DFT results

According to r²SCAN, a Ga atom (bonded to 4 O; 3.39 Å from the defect) at an O vacancy holding one H (charge -1; as H on metal; the missing O was bonded to 1 Ga and 2 Zn; nearest metals Ga at 1.7 Å, Zn at 1.9 Å, Zn at 2.1 Å, Ga at 3.2 Å and Ga at 3.6 Å) in a-InGaZnO4 (remark: such values missed their lab check; a learned potential made the glass; it may ionize in a larger cell; metals trap two of the electrons, and in HSE06 such forms are almost never as stable as charge +1) has a ⁷¹Ga quadrupolar coupling constant C_Q of 22.0 MHz and an asymmetry parameter of the nuclear quadrupole interaction of 0.23.